First-principles data

Ti (space group P63/mmc), free-standing 5.1 nm thick (0001) film, 22 atomic layers, 300 K, current along [1-100] by RPBE on rescaled r²SCAN geometries (remark: not checked against measurements; functionals differ widely on its moments) => ballistic conductance per width 39.4 G₀/nm, ballistic conductance per cross-sectional area 0.593 ×10¹⁵ S/m², ratio to the bulk's ballistic conductance per area 0.986, ratio to the bulk's conductivity (at the same constant relaxation time) 0.887, share of the ballistic conductance in the better-conducting spin channel 50 %
Re (space group P63/mmc), free-standing 2.23 nm thick (0001) film, 10 atomic layers, 300 K, current along [1-100] by r2SCAN (remark: not checked against measurements) => ballistic conductance per width (Fermi level shifted by -0.2 eV) 37.4 G₀/nm, ballistic conductance per width (Fermi level shifted by -0.1 eV) 32.8 G₀/nm, ballistic conductance per width (Fermi level shifted by +0.1 eV) 28.8 G₀/nm, ballistic conductance per width (Fermi level shifted by +0.2 eV) 28.0 G₀/nm
TiSi2 (space group Fddd, No. 70), self-supporting film (orientation (010), thickness 0.62 nm), a < b < c, 9 atomic layers thick, both surfaces Si-terminated and cut 0.72 Å above the next Ti layer, ordered F adlayer of 4.9 atoms/nm² on the top surface, transport along [10-1] at 300 K by r2SCAN (remark: not checked against measurements) => ballistic conductance per width (Fermi level shifted by -0.2 eV) 3.04 G₀/nm, ballistic conductance per width (Fermi level shifted by -0.1 eV) 2.41 G₀/nm, ballistic conductance per width (Fermi level shifted by +0.1 eV) 2.30 G₀/nm, ballistic conductance per width (Fermi level shifted by +0.2 eV) 2.79 G₀/nm
Ni (space group Fm-3m, No. 225), self-supporting film (orientation (111), thickness 0.4 nm), 2-layer slab at 300 K, current in the [1-21] direction by r²SCAN on rescaled PBEsol geometries (remark: not checked against measurements) => ballistic conductance per width (Fermi level shifted by -0.2 eV) 6.96 G₀/nm, ballistic conductance per width (Fermi level shifted by -0.1 eV) 7.35 G₀/nm, ballistic conductance per width (Fermi level shifted by +0.1 eV) 8.40 G₀/nm, ballistic conductance per width (Fermi level shifted by +0.2 eV) 9.03 G₀/nm
Pd2Al3 (space group P-3m1, No. 164), self-supporting film (orientation (11-20), thickness 1.48 nm), 7-layer slab at 300 K, current in the [1-100] direction by PBEsol + non-self-consistent spin-orbit coupling on rescaled r²SCAN geometries (remark: not checked against measurements) => ballistic conductance per width (Fermi level shifted by -0.2 eV) 9.19 G₀/nm, ballistic conductance per width (Fermi level shifted by -0.1 eV) 9.49 G₀/nm, ballistic conductance per width (Fermi level shifted by +0.1 eV) 9.03 G₀/nm, ballistic conductance per width (Fermi level shifted by +0.2 eV) 9.26 G₀/nm
WC (space group P-6m2, No. 187), self-supporting film (orientation (10-10), thickness 3.03 nm), [1-210] transport at 300 K, 24 atomic planes, top and bottom surfaces differ, upper one terminated by C by PBEsol + non-self-consistent spin-orbit coupling on rescaled r²SCAN geometries (remark: not checked against measurements; functionals differ widely on its moments) => ballistic conductance per width 17.1 G₀/nm, ballistic conductance per cross-sectional area 0.440 ×10¹⁵ S/m², ratio to the bulk's ballistic conductance per area 1.47, ratio to the bulk's conductivity (at the same constant relaxation time) 1.50
Os2Al3 (space group I4/mmm, No. 139), self-supporting film (orientation (101), thickness 3.09 nm), 51 atomic planes, both surfaces truncated at the Al plane 0.59 Å above the next Al plane, current in the [010] direction at 300 K by PBEsol + non-self-consistent spin-orbit coupling on rescaled r²SCAN geometries (remark: not checked against measurements; functionals differ widely on its moments; run without spin, though it may be magnetic) => ballistic conductance per width (Fermi level shifted by -0.2 eV) 27.4 G₀/nm, ballistic conductance per width (Fermi level shifted by -0.1 eV) 23.1 G₀/nm, ballistic conductance per width (Fermi level shifted by +0.1 eV) 18.7 G₀/nm, ballistic conductance per width (Fermi level shifted by +0.2 eV) 15.4 G₀/nm
Ta2N (space group P-3m1, No. 164), self-supporting film (orientation (01-11), thickness 1.17 nm), slab of 15 atomic planes cleaved to leave Ta 0.18 Å above the underlying N plane on each face, conduction along [2-1-10] at 300 K by PBEsol + non-self-consistent spin-orbit coupling on rescaled r²SCAN geometries (remark: not checked against measurements) => ballistic conductance per width (Fermi level shifted by -0.2 eV) 7.09 G₀/nm, ballistic conductance per width (Fermi level shifted by -0.1 eV) 7.12 G₀/nm, ballistic conductance per width (Fermi level shifted by +0.1 eV) 8.52 G₀/nm, ballistic conductance per width (Fermi level shifted by +0.2 eV) 9.44 G₀/nm
OsSi (space group Pm-3m), free-standing 0.62 nm thick (110) film, 3 atomic layers, 300 K, current along [001] by RPBE on rescaled r²SCAN geometries (remark: not checked against measurements) => ballistic conductance per width (Fermi level shifted by -0.2 eV) 7.30 G₀/nm, ballistic conductance per width (Fermi level shifted by -0.1 eV) 8.13 G₀/nm, ballistic conductance per width (Fermi level shifted by +0.1 eV) 7.50 G₀/nm, ballistic conductance per width (Fermi level shifted by +0.2 eV) 7.69 G₀/nm
TaN (space group P-6m2, No. 187), self-supporting film (orientation (0001), thickness 0.72 nm), thickness 5 atomic layers, two Ta-terminated surfaces, plus an ordered top-side H adlayer, areal density 6.7 at./nm², T = 300 K, I ∥ [11-20] by PBEsol + non-self-consistent spin-orbit coupling on rescaled r²SCAN geometries (remark: not checked against measurements; functionals differ widely on its moments) => ballistic conductance per width 4.40 G₀/nm, ballistic conductance per cross-sectional area 0.474 ×10¹⁵ S/m², ratio to the bulk's ballistic conductance per area 25.0, ratio to the bulk's conductivity (at the same constant relaxation time) 23.7, ratio to the clean film's ballistic conductance (along the same crystal direction) 0.539
Pt2Al3 (space group P-3m1, No. 164), self-supporting film (orientation (01-12), thickness 0.63 nm), 9-layer slab at 300 K, current in the [2-1-10] direction by PBEsol + non-self-consistent spin-orbit coupling on rescaled r²SCAN geometries (remark: not checked against measurements) => ballistic conductance per width 4.06 G₀/nm, ballistic conductance per cross-sectional area 0.496 ×10¹⁵ S/m², ratio to the bulk's ballistic conductance per area 1.04, ratio to the bulk's conductivity (at the same constant relaxation time) 0.695
NbSi2 (space group P6222, No. 180), self-supporting film (orientation (10-11), thickness 1.13 nm), 29 atomic planes, both surfaces truncated at the Si plane 0.67 Å above the next Si plane, current in the [1-210] direction at 300 K by PBEsol + non-self-consistent spin-orbit coupling on rescaled r²SCAN geometries (remark: not checked against measurements; partly reconstructed from the ideal cut) => ballistic conductance per width (Fermi level shifted by -0.2 eV) 2.32 G₀/nm, ballistic conductance per width (Fermi level shifted by -0.1 eV) 2.10 G₀/nm, ballistic conductance per width (Fermi level shifted by +0.1 eV) 2.77 G₀/nm, ballistic conductance per width (Fermi level shifted by +0.2 eV) 2.78 G₀/nm